{"formula": "Si(100)-(2×1), with one H on each dimer atom", "case": "reaction Si-H* + Al2Me6 → Si-Al2Me5* + CH4 (ligand exchange on a hydrogen-ended surface), 1.18 nm² cell", "xc": "r²SCAN+rVV10", "remark": "not checked against measurements", "energy change on reactant adsorption (adsorbed minus separated) [eV]": -0.49, "energy of the separated products relative to the separated reactants [eV]": -0.83, "E(adsorbed products before desorption) − E(separated reactants) [eV]": -0.99, "desorption energy of the gas-phase product [eV]": 0.17}
{"formula": "[Ti(H2O)6]^3+ + NO3^- <=> [Ti(NO3)(H2O)5]^2+ + H2O (aqueous)", "case": "ligand, in any protonation state: nitrate", "xc": "PBE0-D3(BJ)/SMD//B3LYP-D4 with 12 explicit outer waters", "remark": "the same calculation in ωB97M-V/SMD missed its lab check; the method's mean absolute error on like measurements is 3.3 log units", "decadic logarithm of the complexation constant at 25 °C": 0.0}